double perovskite Ba2MnMoO6 in Fm-3m, #225 by r2SCAN+U => bulk modulus 133 GPa
MgMoF6 in R-3, #148 by r2SCAN+U => bulk modulus 22 GPa
CaLaMgTaO6 in P21 by r²SCAN => bulk modulus 153 GPa
BaCaMg in I4mm, #107 by r²SCAN => bulk modulus 16 GPa
Rb3PdO2 in P4_12_12, #92 by r²SCAN => bulk modulus 24 GPa
BaCaAg3 in Cmcm, #63 by r²SCAN => bulk modulus 37 GPa
C14 Laves phase KAu2 by r²SCAN => bulk modulus 62 GPa
AgCuAl2Se4 in I-42m, #121 by r²SCAN => bulk modulus 66 GPa
Ti4InAlN2 in P-3m1 by r2SCAN+rVV10 => bulk modulus 165 GPa
TiNi6Cu in P4/mmm, #123 by r²SCAN => bulk modulus 208 GPa
NbAl3 in Pm-3m by r²SCAN => bulk modulus 134 GPa
Sb4As3 in R-3m, #166 by r2SCAN+D4 => bulk modulus 40 GPa
NaSn4Se8 in R-3m, #166 by r2SCAN+rVV10 => bulk modulus 24 GPa
CaAl12O19 (calcium hexaaluminate) in P6_3mc, #186 by r²SCAN => bulk modulus 202 GPa
GeO2 (germania) in I-42d, #122 by r²SCAN => bulk modulus 28 GPa [lab value: GeO2 (rutile, P42/mnm): bulk modulus 257.6 GPa (ultrasonics)]
BaCoO2 in P3_121, #152 by r2SCAN+U => bulk modulus 91 GPa